Nd3PbN (Pm-3m): theory against experiment

Lattice constant a
- calculated, GGA-PBEsol: 4.897 Å
- measured: 5.067 Å (cubic antiperovskite)